DFT (LDA) gives ordered IrAl0.5In0.5O4 in P-1, #2 (remark: doubtful: it includes the strain energy of another functional's geometry) an energy of mixing from IrInO4 and IrAlO4 in the P21/c structure of 31.14 meV/atom.